Calculated properties

| crystal | space group | system | method | remark | result |
|---|---|---|---|---|---|
| bixbyite In2O3 | Ia-3 | F on O's site next to N on O's site, charge 0, atom: In with 4 O at 2.11 to 2.26 Å, 1 N at 2.12 Å and 1 F at 2.53 Å, 2.1 Å from the defect | r2SCAN | - | ground-state q_Bader(In) 1.84 e; defect-induced change in the Bader charge on indium -0.09 e |
| bare amorphous InGaZnO4 | - | surface In atom (bonded to 5 O; 3.6 Å below the adsorbate-free surface's top heavy atom) beside reacted (3-dimethylaminopropyl)dimethylindium (split into C6H15InN (on O) and CH3 (on In)), coverage 0.86 per nm² | r2SCAN on r2SCAN+rVV10 geometries | one small patch, and a learned potential made the glass; other products may be lower | Bader atomic charge q(In) in the electronic ground state 1.92 e; QTAIM charge of In in the presence of the core hole, including the hole's charge 2.33 e |
| single In adatom on suspended graphene containing a divacancy with its 4 edge atoms alternately replaced by N and O | - | where the adatom comes to rest | r2SCAN+rVV10 | - | Bader charge of In 0.77 e; Hirshfeld magnetic moment of In 0.00 μB; total magnetic moment 0 μB; minimum In–N separation 2.46 Å; minimum In–O separation 2.56 Å |
| InP | F-43m | - | r2SCAN | - | Bader charge of In (on the site beside 4 P) 0.95 e; Bader charge of P (on the site beside 4 In) -0.95 e |